First-principles data

crystal & theory & remark & bond dissociation enthalpy at 298 K [kJ/mol] \\
\hline
gas-phase reaction TaO(OEt)3 → TaO(OEt)2 + OEt & CCSD(T)//PBE0-D3(BJ) & not checked against measurements & 485.3 \\